Simulation summary

1. cubic Ag<sub>6</sub>SbAsO<sub>8</sub> (P23): MACE-MPA-0 (machine-learned potential) (remark: doubtful: the cell and its end members may not have kept one structure) excess enthalpy over a mechanical mixture of P-43n Ag<sub>3</sub>AsO<sub>4</sub> and P-43n Ag<sub>3</sub>SbO<sub>4</sub> 5.214 meV per atom